DFT results

compound  symmetry  system  functional  remark  result
ordered Cs₁.₂₅K₀.₇₅S₀.₅Se₀.₅  Cm, #8  -  AM05  doubtful  hole mass (harmonic mean over directions) 2.643 m_e
Pd₃Mg₂Sb  P3̄m1, #164  (0001) in-plane biaxial strain of +2.4%, no out-of-plane cell relaxation  r²SCAN  doubtful  energy relative to the unstrained cell 14.85 meV/atom
HgZn3Se4  R3m  -  GGA-PBEsol  -  calculated smallest direct gap 0.166 eV
La2PtGa  Amm2  -  OFR2  -  density of states within about 0.2 eV of the Fermi level 1.021 states/eV per atom; mean Fermi velocity 2.733 10⁵ m/s